DFT results

[HISS] O vacancy with added F near the interface of SiO2 on the (11-20) face of 4H-SiC, a-SiO2 side of interface 1, d = 0.6 Å (remark: one site in one model; not checked against measurements): passivation reaction energy (negative if exothermic) exchanging atoms with F2 molecules (Fermi level at mid-gap of 4H-SiC) = -4.24 eV, passivation reaction energy (negative if exothermic) from HF, releasing 1/2 H2 (Fermi level at mid-gap of 4H-SiC) = -1.20 eV
[HSE06] N vacancy with added F near the interface of Si3N4 on the polar faces of GaN, distance from interface 1 1.4 Å, within GaN, (0001) Ga-face in contact with Si3N4 (remark: one site in one model; not checked against measurements): passivation reaction energy (negative if exothermic) exchanging atoms with F2 molecules (Fermi level at mid-gap of GaN) = -4.15 eV, passivation reaction energy (negative if exothermic) from HF, releasing 1/2 H2 (Fermi level at mid-gap of GaN) = -1.25 eV
[HISS] a Si dangling bond (backed by three Si) with added F near the interface of HfSiO4 on Si(001), 0.6 Å into the Si from interface 2, the lower (001) face of Si against HfSiO4 (remark: one site in one model; the site was built around H, so may be tight; a lower structure may be missing; not checked against measurements): passivation reaction energy (negative if exothermic) exchanging atoms with F2 molecules (Fermi level at mid-gap of Si) = -5.11 eV, passivation reaction energy (negative if exothermic) from HF, releasing 1/2 H2 (Fermi level at mid-gap of Si) = -2.07 eV
[HSE06] near-interfacial V_O defect with one F atom added, a-HfO2 on a-SiO2, model #2, a-HfO2 side of interface 1, d = 1.0 Å (remark: one site in one model; a lower structure may be missing; not checked against measurements): passivation reaction energy (negative if exothermic) exchanging atoms with F2 molecules (Fermi level at mid-gap of amorphous HfO2) = -5.14 eV, passivation reaction energy (negative if exothermic) from HF, releasing 1/2 H2 (Fermi level at mid-gap of amorphous HfO2) = -2.23 eV